Computed values

Compound  Symmetry  Case  Functional  Remark  Result
zinc telluride  F-43m  Cl substituting for Te at the Zn core of a 30° Shockley partial, Burgers vector 1/6⟨112⟩, line along ⟨110⟩, glide plane (111), core structure: glide set, unreconstructed, one defect per 17.3 Å of line  HSE06 on r²SCAN geometries  not checked against measurements; includes the potential of a charged line, which depends on the cell  charge transition level ε(+1/-1) at the dislocation core, relative to the bulk VBM 0.96 eV
aluminum arsenide  F-43m  Mn on Al's site at the As core of the perfect 60° dislocation, Burgers vector 1/2⟨110⟩, line along ⟨110⟩, glide plane (111), core structure: glide set, with a 5/7 ring and a single period, one defect per 16.1 Å of line  r2SCAN  not checked against measurements; includes the potential of a charged line, which depends on the cell  charge transition level ε(+2/+1) at the dislocation core, relative to the bulk VBM 0.57 eV; charge transition level ε(+1/0) at the dislocation core, relative to the bulk VBM 0.83 eV; charge transition level ε(0/-1) at the dislocation core, relative to the bulk VBM 0.86 eV
silicon carbide  F-43m  Ta substituting for Si at the Si core of a 90° Shockley partial, Burgers vector 1/6⟨112⟩, line along ⟨110⟩, glide plane (111), core structure: glide set, with the double-period reconstruction, one defect per 12.3 Å of line  r2SCAN  not checked against measurements  charge transition level ε(+1/0) at the dislocation core, relative to the bulk VBM 1.64 eV
AlN  P63mc  Ge on Al's site at the threading mixed (a+c) dislocation, Burgers vector 1/3⟨11-23⟩, line along [0001], glide plane (1-100), lowest core structure found, one defect per 10.0 Å of line  r2SCAN  not checked against measurements  charge transition level ε(+1/-1) at the dislocation core, relative to the bulk VBM 2.39 eV; (+1/-1) transition level above the bulk valence band maximum for the defect in bulk material 4.15 eV
gallium antimonide  F-43m  Te substituting for Sb at the Sb core of a 90° Shockley partial, Burgers vector 1/6⟨112⟩, line along ⟨110⟩, glide plane (111), core structure: glide set, with the double-period reconstruction, one defect per 17.3 Å of line  r2SCAN  not checked against measurements; includes the potential of a charged line, which depends on the cell  charge transition level ε(-1/-3) at the dislocation core, relative to the bulk VBM 0.24 eV
GaAs  F-43m  interstitial Be at the Ga core of the 30° Shockley partial, Burgers vector 1/6⟨112⟩, line along ⟨110⟩, glide plane (111), core structure: glide set, with its core atoms paired along the line, one defect per 16.0 Å of line  r2SCAN  not checked against measurements  (+2/0) transition level above the bulk valence band maximum for the defect in bulk material 0.55 eV
carbon  Fd-3m  substitutional W on the C site at the Lomer dislocation core, Burgers vector 1/2⟨110⟩, line along ⟨110⟩, glide plane (001), core structure: 5/7 ring, one defect per 10.1 Å of line  r2SCAN  not checked against measurements; the crystal between the cell's cores is strongly sheared  charge transition level ε(+1/0) at the dislocation core, relative to the bulk VBM 0.94 eV; charge transition level ε(0/-1) at the dislocation core, relative to the bulk VBM 2.29 eV; charge transition level ε(-1/-2) at the dislocation core, relative to the bulk VBM 3.13 eV; (+1/0) transition level above the bulk valence band maximum for the defect in bulk material 0.77 eV; (0/-1) transition level above the bulk valence band maximum for the defect in bulk material 3.72 eV
silicon  Fd-3m  Cu_Si at the 30° Shockley partial, Burgers vector 1/6⟨112⟩, line along ⟨110⟩, glide plane (111), core structure: glide set, with its core atoms paired along the line, one defect per 15.4 Å of line  r2SCAN  not checked against measurements  charge transition level ε(0/-1) at the dislocation core, relative to the bulk VBM 0.20 eV; (+1/0) transition level above the bulk valence band maximum for the defect in bulk material 0.09 eV; (0/-1) transition level above the bulk valence band maximum for the defect in bulk material 0.30 eV; (-1/-2) transition level above the bulk valence band maximum for the defect in bulk material 0.74 eV
CdTe  F-43m  Al on Cd's site at the Cd core of the 30° Shockley partial, Burgers vector 1/6⟨112⟩, line along ⟨110⟩, glide plane (111), core structure: glide set, unreconstructed, one defect per 18.5 Å of line  HSE06 on r²SCAN geometries  not checked against measurements; includes the potential of a charged line, which depends on the cell  charge transition level ε(+1/-1) at the dislocation core, relative to the bulk VBM 1.00 eV
Ge  Fd-3m  Ge vacancy at the 90° Shockley partial, Burgers vector 1/6⟨112⟩, line along ⟨110⟩, glide plane (111), core structure: glide set, with the single-period reconstruction, one defect per 16.1 Å of line  r2SCAN  not checked against measurements  charge transition level ε(0/-1) at the dislocation core, relative to the bulk VBM 0.18 eV; (0/-1) transition level above the bulk valence band maximum for the defect in bulk material 0.12 eV; (-1/-2) transition level above the bulk valence band maximum for the defect in bulk material 0.20 eV